Computed values

Task: estimate the HSE06 result for CrSeBr (P3m1).
Answer: computed band gap 2.01 eV

Q: What does r2SCAN give for Zr5Ti5Sn6 (Amm2)?
A: The computed band gap is 0.00 eV.

Q: What does r2SCAN give for Ba$_{3}$GeO$_{5}$ (No. 160)?
A: The computed band gap is 3.16 eV.

Q: What does HSE06 give for Na$_{2}$FeO$_{3}$ (sodium iron oxide) (No. 2)?
A: The computed band gap is 2.38 eV.